DFT results

ZnHg3S4 [P-43m] by r2SCAN+D3(BJ) (remark: doubtful: it includes the strain energy of another functional's geometry) → energy of mixing from HgS and ZnS in the F-43m structure 11.06 meV/atom